Calculations on Si(nPr)Cl3 adsorbed on amorphous SiO2 with 4.1 F per nm² (coverage 0.69 per nm², intact) with r²SCAN+rVV10 (remark: one small patch, and a learned potential made the glass; the surface is metastable, as it has a lower form) yield a closest nonbonded contact between adsorbate Cl and surface Si of 3.61 angstrom.